Calculated properties

Formula; Space group; Functional; Total magnetic moment per atom [Bohr magnetons per atom]
Mo2TaO8; Cm, monoclinic; r²SCAN+U; 0.00
CeSi2P6; Cmc21; DFT-r2SCAN; 0.11
Ca4MgN; Cmcm; r²SCAN+rVV10; 0.05
Ir2NiF9; P321, trigonal; DFT-r2SCAN; 0.25
NpIn2Br4F2; C2/m, monoclinic; r²SCAN+rVV10; 0.33
C10H8MnN6O4S2; P-1, triclinic; r²SCAN+rVV10; 0.00
SrNiC2O6; R-3, rhombohedral; r²SCAN+U; 0.00
Ir2CaBaSi2; P4mm, tetragonal; r²SCAN+rVV10; 0.05